[r²SCAN] Ca3RhC3N3 (space group P63/m, #176): stiffness coefficient c11 = 111 GPa, stiffness coefficient c12 = 74.5 GPa, stiffness coefficient c13 = 32.5 GPa, stiffness coefficient c33 = 135 GPa, stiffness coefficient c44 = 22.5 GPa
[r2SCAN+rVV10] cadmium phosphorus triselenide (space group R-3, #148): stiffness coefficient c15 = 2.7 GPa
[r2SCAN+rVV10] ZrOF2 (space group Pca21) (remark: elastically unstable): stiffness coefficient c11 = 189 GPa, stiffness coefficient c12 = 6.1 GPa, stiffness coefficient c13 = 73.7 GPa, stiffness coefficient c22 = 60.5 GPa, stiffness coefficient c23 = 5.2 GPa, stiffness coefficient c33 = 229 GPa
[r2SCAN+U+rVV10] vanadium(III) oxybromide (space group Pmmn, #59): stiffness coefficient c44 = 11.8 GPa, stiffness coefficient c55 = 15.4 GPa, stiffness coefficient c66 = 51.0 GPa
[r²SCAN] IrInSr2O6 (space group C2/m, #12): stiffness coefficient c46 = -12.4 GPa
[r2SCAN+U] SnCoLa2O6 (space group P21/c, #14): stiffness coefficient c11 = 252 GPa, stiffness coefficient c12 = 118 GPa, stiffness coefficient c13 = 121 GPa, stiffness coefficient c22 = 215 GPa, stiffness coefficient c23 = 118 GPa, stiffness coefficient c33 = 227 GPa
[r²SCAN] InSr4Si3 (space group Pmm2, #25): stiffness coefficient c11 = 88.9 GPa, stiffness coefficient c12 = 23.2 GPa, stiffness coefficient c13 = 18.7 GPa, stiffness coefficient c22 = 81.6 GPa, stiffness coefficient c23 = 21.6 GPa, stiffness coefficient c33 = 75.6 GPa
[r2SCAN+rVV10] churchite-(Y) (YPO4·2H2O): stiffness coefficient c46 = -2.8 GPa
[r²SCAN] Co7Ge3 (space group C2/m): stiffness coefficient c11 = 287 GPa, stiffness coefficient c12 = 164 GPa, stiffness coefficient c13 = 143 GPa, stiffness coefficient c22 = 307 GPa, stiffness coefficient c23 = 101 GPa, stiffness coefficient c33 = 307 GPa
[r²SCAN] Li6Be3B4O12 (space group P-1, #2): stiffness coefficient c44 = 59.3 GPa, stiffness coefficient c55 = 86.2 GPa, stiffness coefficient c66 = 54.1 GPa, stiffness coefficient c14 = -12.7 GPa, stiffness coefficient c15 = 4.5 GPa, stiffness coefficient c16 = 7.7 GPa
[r²SCAN] RhCoY4 (space group C2/c, #15): stiffness coefficient c11 = 93.2 GPa, stiffness coefficient c12 = 36.2 GPa, stiffness coefficient c13 = 31.7 GPa, stiffness coefficient c22 = 98.8 GPa, stiffness coefficient c23 = 41.9 GPa, stiffness coefficient c33 = 112 GPa
[r2SCAN+U] YMnW2O8 (space group P-1): stiffness coefficient c11 = 252 GPa, stiffness coefficient c12 = 96.6 GPa, stiffness coefficient c13 = 116 GPa, stiffness coefficient c22 = 168 GPa, stiffness coefficient c23 = 100 GPa, stiffness coefficient c33 = 250 GPa
[r2SCAN+rVV10] C6H5N5 (space group Cc, #9): stiffness coefficient c46 = 13.1 GPa
[r²SCAN] MoNb14Ta (space group P4/mmm, #123): stiffness coefficient c11 = 260 GPa, stiffness coefficient c12 = 141 GPa, stiffness coefficient c13 = 142 GPa, stiffness coefficient c33 = 259 GPa, stiffness coefficient c44 = 9.9 GPa, stiffness coefficient c66 = 7.8 GPa
[r²SCAN] Ag5Pd5Ba2 (space group Pmmm, #47): stiffness coefficient c44 = 32.0 GPa, stiffness coefficient c55 = 34.6 GPa, stiffness coefficient c66 = 41.3 GPa
[r²SCAN] CuMg2(AsO4)2 (space group P-1): stiffness coefficient c11 = 175 GPa, stiffness coefficient c12 = 70.8 GPa, stiffness coefficient c13 = 61.9 GPa, stiffness coefficient c22 = 129 GPa, stiffness coefficient c23 = 48.4 GPa, stiffness coefficient c33 = 144 GPa